First-principles data

Crystal & Space group & Case & Theory & Remark & Hole eff. mass (directional harmonic avg.) [m₀] \\
\hline
cubic AlBiO$_{3}$ & - & at 5 GPa & r2SCAN+SOC & doubtful & 1.189 \\
Cu$_{2}$InAlO$_{4}$ & #164 & - & SCAN & doubtful & 3.193 \\
LiAgTaNbO6 & R3 & +1% uniaxial strain along [1-100] & DFT (PBE) & doubtful & 1.863 \\
tausonite (strontium titanate) & - & at 4 GPa & TPSS & doubtful & 1.116 \\